First-principles data

Compound & Case & Method & Remark & Result \\
\hline
single gas-phase pair of neutral Ca and Pb atoms & lowest potential curve found, separated-atom asymptote set to zero & scalar-relativistic PBE0 & not checked against measurements & pair interaction energy at an interatomic distance of 0.7 Å 751.4 eV; pair interaction energy at an interatomic distance of 0.8 Å 458.0 eV; pair interaction energy at an interatomic distance of 0.9 Å 292.0 eV \\
single gas-phase pair of neutral Re and Bi atoms & lowest potential curve found, separated-atom asymptote set to zero & scalar-relativistic ωB97M-V & not checked against measurements; lacks spin-orbit coupling, which matters here & pair interaction energy at an interatomic distance of 2 Å 3.346 eV; pair interaction energy at an interatomic distance of 2.2 Å 0.082 eV; pair interaction energy at an interatomic distance of 2.4 Å -0.976 eV \\
single gas-phase pair of neutral Rb and Bi atoms & lowest potential curve found, separated-atom asymptote set to zero & scalar-relativistic PBE0 & not checked against measurements & pair interaction energy at an interatomic distance of 0.35 Å 10434.6 eV; pair interaction energy at an interatomic distance of 0.4 Å 7206.3 eV; pair interaction energy at an interatomic distance of 0.45 Å 5066.9 eV; pair interaction energy at an interatomic distance of 0.5 Å 3624.6 eV; pair interaction energy at an interatomic distance of 0.6 Å 1994.4 eV; pair interaction energy at an interatomic distance of 0.7 Å 1180.3 eV \\
single gas-phase pair of neutral Ne and Se atoms & lowest potential curve found, separated-atom asymptote set to zero & scalar-relativistic LDA & not checked against measurements & pair interaction energy at an interatomic distance of 0.45 Å 932.7 eV; pair interaction energy at an interatomic distance of 0.5 Å 691.0 eV; pair interaction energy at an interatomic distance of 0.6 Å 403.6 eV; pair interaction energy at an interatomic distance of 0.7 Å 240.3 eV; pair interaction energy at an interatomic distance of 0.8 Å 141.3 eV; pair interaction energy at an interatomic distance of 0.9 Å 83.45 eV \\
single gas-phase pair of neutral Cu and Sr atoms & lowest potential curve found, separated-atom asymptote set to zero & scalar-relativistic Hartree-Fock & not checked against measurements & pair interaction energy at an interatomic distance of 0.6 Å 996.7 eV; pair interaction energy at an interatomic distance of 0.7 Å 552.7 eV; pair interaction energy at an interatomic distance of 0.8 Å 312.5 eV; pair interaction energy at an interatomic distance of 0.9 Å 186.1 eV; pair interaction energy at an interatomic distance of 1 Å 116.0 eV; pair interaction energy at an interatomic distance of 1.1 Å 74.60 eV \\
isolated neutral Ba–Ba diatomic system & lowest potential curve found, separated-atom asymptote set to zero & scalar-relativistic CCSD(T) & not checked against measurements; less sure, as one determinant describes the pair poorly & pair interaction energy at an interatomic distance of 1.2 Å 183.9 eV; pair interaction energy at an interatomic distance of 3 Å 1.182 eV; pair interaction energy at an interatomic distance of 3.25 Å 0.919 eV \\
single gas-phase pair of neutral Se and In atoms & lowest potential curve found, separated-atom asymptote set to zero & scalar-relativistic Hartree-Fock & not checked against measurements & pair interaction energy at an interatomic distance of 0.3 Å 10045.8 eV; pair interaction energy at an interatomic distance of 0.35 Å 6790.5 eV; pair interaction energy at an interatomic distance of 0.45 Å 3394.9 eV; pair interaction energy at an interatomic distance of 0.5 Å 2433.4 eV; pair interaction energy at an interatomic distance of 0.6 Å 1361.0 eV; pair interaction energy at an interatomic distance of 0.7 Å 820.0 eV \\
single gas-phase pair of neutral K and Sb atoms & lowest potential curve found, separated-atom asymptote set to zero & scalar-relativistic MP2 & not checked against measurements & pair interaction energy at an interatomic distance of 1.2 Å 80.04 eV; pair interaction energy at an interatomic distance of 1.3 Å 55.08 eV; pair interaction energy at an interatomic distance of 1.4 Å 37.88 eV; pair interaction energy at an interatomic distance of 1.5 Å 26.14 eV; pair interaction energy at an interatomic distance of 1.6 Å 18.18 eV; pair interaction energy at an interatomic distance of 1.8 Å 9.073 eV \\
single gas-phase pair of neutral H and Sc atoms & lowest potential curve found, separated-atom asymptote set to zero & scalar-relativistic ωB97M-V & not checked against measurements & pair interaction energy at an interatomic distance of 0.6 Å 39.31 eV; pair interaction energy at an interatomic distance of 0.7 Å 23.32 eV; pair interaction energy at an interatomic distance of 0.8 Å 14.20 eV; pair interaction energy at an interatomic distance of 0.9 Å 8.591 eV; pair interaction energy at an interatomic distance of 1 Å 4.895 eV; pair interaction energy at an interatomic distance of 1.1 Å 2.356 eV \\
single gas-phase pair of neutral Mo and Te atoms & lowest potential curve found, separated-atom asymptote set to zero & scalar-relativistic ωB97M-V & not checked against measurements & pair interaction energy at an interatomic distance of 0.35 Å 8491.0 eV; pair interaction energy at an interatomic distance of 0.4 Å 5832.6 eV; pair interaction energy at an interatomic distance of 0.45 Å 4193.2 eV; pair interaction energy at an interatomic distance of 0.5 Å 3118.8 eV; pair interaction energy at an interatomic distance of 0.6 Å 1795.2 eV; pair interaction energy at an interatomic distance of 0.7 Å 1038.5 eV \\
single gas-phase pair of neutral Fe and Xe atoms & lowest potential curve found, separated-atom asymptote set to zero & scalar-relativistic LDA & not checked against measurements & pair interaction energy at an interatomic distance of 0.7 Å 657.3 eV; pair interaction energy at an interatomic distance of 0.8 Å 407.0 eV; pair interaction energy at an interatomic distance of 0.9 Å 254.3 eV; pair interaction energy at an interatomic distance of 1 Å 157.8 eV; pair interaction energy at an interatomic distance of 1.1 Å 100.3 eV; pair interaction energy at an interatomic distance of 1.2 Å 66.43 eV \\
single gas-phase pair of neutral Ca and Rh atoms & lowest potential curve found, separated-atom asymptote set to zero & scalar-relativistic ωB97M-V & not checked against measurements & pair interaction energy at an interatomic distance of 2 Å -1.258 eV \\
single gas-phase pair of neutral Lu and Ir atoms & lowest potential curve found, separated-atom asymptote set to zero & scalar-relativistic ωB97M-V & not checked against measurements; lacks spin-orbit coupling, which matters here & pair interaction energy at an interatomic distance of 1.8 Å -0.278 eV; pair interaction energy at an interatomic distance of 2 Å -3.283 eV \\
single gas-phase pair of neutral Al and Pd atoms & lowest potential curve found, separated-atom asymptote set to zero & scalar-relativistic PBE0 & not checked against measurements & pair interaction energy at an interatomic distance of 1.8 Å -0.963 eV; pair interaction energy at an interatomic distance of 2 Å -2.400 eV \\
single gas-phase pair of neutral Y and Lu atoms & lowest potential curve found, separated-atom asymptote set to zero & scalar-relativistic r2SCAN & not checked against measurements & pair interaction energy at an interatomic distance of 1.4 Å 38.08 eV; pair interaction energy at an interatomic distance of 1.5 Å 25.00 eV; pair interaction energy at an interatomic distance of 1.6 Å 16.37 eV; pair interaction energy at an interatomic distance of 1.8 Å 6.959 eV; pair interaction energy at an interatomic distance of 2 Å 2.459 eV; pair interaction energy at an interatomic distance of 2.2 Å 0.514 eV \\
an isolated pair of neutral Au and Tl atoms & lowest electronic state found, relative to the separate atoms & scalar-relativistic PBE0 & not checked against measurements; lacks spin-orbit coupling, which matters here & pair interaction energy at an interatomic distance of 1.2 Å 163.7 eV; pair interaction energy at an interatomic distance of 1.3 Å 107.4 eV; pair interaction energy at an interatomic distance of 1.4 Å 70.68 eV; pair interaction energy at an interatomic distance of 1.5 Å 45.75 eV; pair interaction energy at an interatomic distance of 1.6 Å 28.96 eV; pair interaction energy at an interatomic distance of 1.8 Å 10.27 eV \\
single gas-phase pair of neutral Mn and Bi atoms & lowest potential curve found, separated-atom asymptote set to zero & scalar-relativistic LDA & not checked against measurements; lacks spin-orbit coupling, which matters here & pair interaction energy at an interatomic distance of 1.6 Å 13.84 eV; pair interaction energy at an interatomic distance of 1.8 Å 3.982 eV; pair interaction energy at an interatomic distance of 2 Å -0.055 eV; pair interaction energy at an interatomic distance of 2.2 Å -1.721 eV; pair interaction energy at an interatomic distance of 2.4 Å -2.176 eV \\
single gas-phase pair of neutral Be and Sr atoms & lowest potential curve found, separated-atom asymptote set to zero & scalar-relativistic PBE0 & not checked against measurements & pair interaction energy at an interatomic distance of 0.1 Å 10495.1 eV; pair interaction energy at an interatomic distance of 0.125 Å 7255.5 eV; pair interaction energy at an interatomic distance of 0.15 Å 5243.1 eV; pair interaction energy at an interatomic distance of 0.2 Å 3027.5 eV; pair interaction energy at an interatomic distance of 0.25 Å 1946.8 eV; pair interaction energy at an interatomic distance of 0.3 Å 1347.3 eV \\
single gas-phase pair of neutral B and Tl atoms & lowest potential curve found, separated-atom asymptote set to zero & scalar-relativistic MP2 & not checked against measurements & pair interaction energy at an interatomic distance of 0.6 Å 391.1 eV; pair interaction energy at an interatomic distance of 0.7 Å 229.4 eV \\
single gas-phase pair of neutral Ir and Au atoms & lowest potential curve found, separated-atom asymptote set to zero & scalar-relativistic Hartree-Fock & not checked against measurements; lacks spin-orbit coupling, which matters here & pair interaction energy at an interatomic distance of 2 Å 3.876 eV; pair interaction energy at an interatomic distance of 2.2 Å 1.019 eV; pair interaction energy at an interatomic distance of 2.4 Å -0.147 eV \\
an isolated pair of neutral P and Zr atoms & lowest electronic state found, relative to the separate atoms & scalar-relativistic r2SCAN & not checked against measurements & pair interaction energy at an interatomic distance of 0.2 Å 10991.7 eV; pair interaction energy at an interatomic distance of 0.25 Å 6734.8 eV; pair interaction energy at an interatomic distance of 0.3 Å 4394.1 eV; pair interaction energy at an interatomic distance of 0.35 Å 3035.3 eV; pair interaction energy at an interatomic distance of 0.4 Å 2190.7 eV; pair interaction energy at an interatomic distance of 0.45 Å 1597.6 eV \\
single gas-phase pair of neutral Y and Ba atoms & lowest potential curve found, separated-atom asymptote set to zero & scalar-relativistic r2SCAN & not checked against measurements & pair interaction energy at an interatomic distance of 1.4 Å 62.88 eV; pair interaction energy at an interatomic distance of 1.5 Å 43.81 eV; pair interaction energy at an interatomic distance of 1.6 Å 30.42 eV; pair interaction energy at an interatomic distance of 1.8 Å 14.22 eV; pair interaction energy at an interatomic distance of 2 Å 6.252 eV; pair interaction energy at an interatomic distance of 2.2 Å 2.459 eV \\
isolated neutral He–He diatomic system & lowest potential curve found, separated-atom asymptote set to zero & scalar-relativistic MP2 & the same calculation in r2SCAN missed its lab check on noble gases' repulsion below 80 eV & pair interaction energy at an interatomic distance of 2.2 Å 0.018 eV \\
single gas-phase pair of neutral S and Pb atoms & lowest potential curve found, separated-atom asymptote set to zero & scalar-relativistic MP2 & not checked against measurements & pair interaction energy at an interatomic distance of 0.9 Å 242.6 eV \\